Computed values

1. Q³ α-cristobalite SiO₂(101) surface (4.9 SiOH nm⁻²), band of the bend of OH bonded to Si (mixed with the Si-O stretch of OH bonded to Si; motion of the slab's own bonds; 3 modes per cell) at the reacting site before the step O-H* + Hf(OiPr)4 → O-Hf(OiPr)3* + iPrOH, supercell cross-section 1.6 nm²: r2SCAN+rVV10 (remark: such values missed their lab check in r2SCAN+rVV10) harmonic freq. (intensity-weighted avg.) 982 cm⁻¹